Formula	Case	Method	Remark	Result
amorphous SiO₂ with a methylated surface, used as a model of SiOCH, having 2.8 Si-CH₃ and 1.4 OH per square nanometer	reaction O-H* + Ir(acac)3 → O-Ir(acac)2* + Hacac (Ir(acac)3 = tris(acetylacetonato)iridium) at a full inhibitor layer of (dimethylamino)trimethylsilane (bound by SiMe3(NMe2) + H* → SiC3H9* + C2H7N; 0.7 per nm²), 1.45 nm² supercell	optB88-vdW//r2SCAN+rVV10	not checked against measurements; crowded by its periodic images; one patch of a glass that a learned potential made; the slab may have a lower form	activation energy E_a referenced to the adsorbed state 2.46 eV
gaseous CuCp(py)	name: (cyclopentadienyl)(pyridine)copper	ωB97M-V without VV10//ωB97X-D3(BJ)	-	μ 7.56 D